DFT results

## monoclinic (P21/c) ZrO2 with Ca on 3.12% of the cation sites and compensating vacancies on 1.56% of the O sites, clamped to the polar phase's (001) plane at +3% biaxial strain, in its own lowest orientation, one quasi-random Zr31CaO63 cell
r²SCAN+rVV10 results
mean Bader charge on Ca atoms: 1.58 e
mean Bader charge on Zr atoms: 2.68 e
mean Bader charge on O atoms: -1.34 e

## antipolar Pbca phase of HfO₂ with Ca substituted on 3.12% of the cation sites and 1.56% of the O sites vacant for charge compensation, in-plane lattice fixed to the polar phase's (111) plane at -2% biaxial strain, most stable orientation of this phase, one Hf₃₁CaO₆₃ special quasirandom structure
r²SCAN+rVV10 results
mean Bader charge on Ca atoms: 1.57 e
mean Bader charge on Hf atoms: 2.72 e
mean Bader charge on O atoms: -1.36 e

## polar orthorhombic (Pca21) HfO₂ with Ca on 3.12% of the cation sites and compensating vacancies on 1.56% of the O sites, fully relaxed, single Hf₃₁CaO₆₃ SQS
r²SCAN+rVV10 results
mean Bader charge on Ca atoms: 1.58 e
mean Bader charge on Hf atoms: 2.73 e
mean Bader charge on O atoms: -1.37 e

## polar orthorhombic (Pca21) Hf₀.₅Zr₀.₅O₂ with Ca on 3.12% of the cation sites and compensating vacancies on 1.56% of the O sites, fully relaxed, single Zr₁₆Hf₁₅CaO₆₃ SQS
r²SCAN+rVV10 results
mean Bader charge on Ca atoms: 1.58 e
mean Bader charge on Hf atoms: 2.73 e
mean Bader charge on Zr atoms: 2.69 e
mean Bader charge on O atoms: -1.36 e

## t-HfO₂:Ca (P42/nmc) with 6.25% Ca on the cation sublattice and 3.12% charge-compensating V_O on the O sublattice, fully relaxed, single Hf₃₀Ca₂O₆₂ SQS
r²SCAN+rVV10 results
remark: the tetragonal cell is distorted, and is tetragonal only on average
mean Bader charge on Ca atoms: 1.60 e
mean Bader charge on Hf atoms: 2.73 e
mean Bader charge on O atoms: -1.37 e

## t-Hf₀.₅Zr₀.₅O₂:Ca (P42/nmc) with 3.12% Ca on the cation sublattice and 1.56% charge-compensating V_O on the O sublattice, in-plane lattice fixed to the polar phase's (111) plane at +2% biaxial strain, most stable orientation of this phase, one Zr₁₆Hf₁₅CaO₆₃ special quasirandom structure
r²SCAN+rVV10 results
remark: the tetragonal cell is distorted, and is tetragonal only on average
mean Bader charge on Ca atoms: 1.59 e
mean Bader charge on Hf atoms: 2.73 e
mean Bader charge on Zr atoms: 2.69 e
mean Bader charge on O atoms: -1.36 e

## polar orthorhombic (Pca21) Hf0.5Zr0.5O2 with Ca on 6.25% of the cation sites and compensating vacancies on 3.12% of the O sites, stress-free, one quasi-random Hf15Zr15Ca2O62 cell
r²SCAN+rVV10 results
mean Bader charge on Ca atoms: 1.58 e
mean Bader charge on Hf atoms: 2.72 e
mean Bader charge on Zr atoms: 2.68 e
mean Bader charge on O atoms: -1.36 e

## t-HfO₂:Ca (P42/nmc) with 6.25% Ca on the cation sublattice and 3.12% charge-compensating V_O on the O sublattice, in-plane lattice fixed to the polar phase's (111) plane at 0% biaxial strain, most stable orientation of this phase, one Hf₃₀Ca₂O₆₂ special quasirandom structure
r²SCAN+rVV10 results
remark: the tetragonal cell is distorted, and is tetragonal only on average
mean Bader charge on Ca atoms: 1.60 e
mean Bader charge on Hf atoms: 2.73 e
mean Bader charge on O atoms: -1.37 e